DFT results

| Crystal | Space group | Case | Method | Remark | Result |
|---|---|---|---|---|---|
| polar orthorhombic (Pca21) HfO2 with Y on 12.5% of the cation sites and compensating vacancies on 3.12% of the O sites, with the dopants clustered on neighbouring sites | - | stress-free, Hf28Y4O62 cell | PBEsol | not checked against measurements | Hill bulk modulus, B_H 205 GPa; modulus of rigidity (Hill average) 88 GPa |
| 4H-SiC | - | B–F defect pair (B_Si–F_C), 4H polytype, charge +2, Cs symmetry, local vibrational mode: the 2nd highest of 2, mostly of atoms other than the defect's B and F, in a phonon gap | HSE06 at r2SCAN's lattice | its lab check passed, but had no case like this | ω_harm 689 cm-1 |
| bilayer of GaSe-type In2SSe (Se-In-In-S from the bottom) on InSe in AbbA AbbA stacking | - | site order bottom to top, uppercase = anion, coherently strained layers | optB86b-vdW | not checked against measurements | ΔV (top vacuum − bottom vacuum) -232.0 mV |
| TiN | Fm3̄m, #225 | Ni diffusing by the vacancy mechanism, substituting for N, as a complex with a vacant N site | PBEsol on r2SCAN geometries | the same calculation in r2SCAN missed its lab check | activation energy of diffusion at a fixed vacancy concentration 2.68 eV |
| reaction AlH(iPr-amd)* → Al(iPr-amd)* + H* on Al/Co-terminated CoAl(110) | - | iPr-amd: N,N'-diisopropylacetamidinate | harmonic transition-state theory on optB88-vdW//rev-vdW-DF2 | the same calculation in rev-vdW-DF2 missed its lab check on barriers; the program warned about an electronic state | log10 k_f(200 °C) in s⁻¹ 13.0; log10 k_f(300 °C) in s⁻¹ 13.1; log10 k_f(400 °C) in s⁻¹ 13.1; log10 of the reverse rate constant in s⁻¹ at 300 °C, per site at unit coverages 12.5 |
| wurtzite CoO(0001) with 5.7 bridging OH per nm² (a model of cobalt's native oxide) | - | reaction MoCl5 → MoCl4* + Cl*, 1.40 nm² cell, gas at 10 Pa | transition-state theory on rev-vdW-DF2//r2SCAN+rVV10 | this method missed its lab check on sticking probabilities; a higher saddle may lie on the way; a lower path may exist; includes a rearrangement of the surface; its electronic state is in doubt; other bonds change too; the product can fall back, so it assumes a further step that takes 1 s; this method nearly closes the oxide's gap | log10 of the net rate per site in s⁻¹ at 150 °C, ignoring competing reactions -1.4; log10 of the net rate per site in s⁻¹ at 250 °C, ignoring competing reactions -1.1; log10 of the net rate per site in s⁻¹ at 350 °C, ignoring competing reactions -0.9; log10 of the net rate per site in s⁻¹ at 450 °C, ignoring competing reactions -0.8 |
| the gas-phase dissociative ionization e⁻ + PH2(SMe) → PH2 + SMe⁺ + 2 e⁻ | - | - | r2SCAN-D4//ωB97X-D3(BJ) | not checked against measurements | thermochemical threshold at 0 K 11.66 eV |
| substitutional vanadium at the Zr site in free-standing monolayer 1T-ZrSe₂ | - | - | HSE06 | a shallow level, mostly set by the cell's size; depends on the cell's size; such values missed their lab check | (0/−1) CTL above the VBM 0.18 eV; (0/−1) CTL below the CBM 1.02 eV; ε(0/-1) − E_vac -6.00 eV |